Simulation summary

## monoclinic TiCuLa2O6 [P21/c, monoclinic]
r2SCAN and HSE06 results
electronic dielectric constant: 4.94
ionic permittivity: 30.5
refractive index: 2.22
birefringence: 0.044
R (below E_g): 0.144
electronic polarizability α_e: 16.7 Å³ per formula unit

## CaBiO3 [R3]
r2SCAN meta-GGA results
k²_max (thickness-shear mode): 3.4 %
maximum clamped-film piezoelectric constant e_31,f: 1.08 C/m2
max. energy harvesting FoM: 5.1 GPa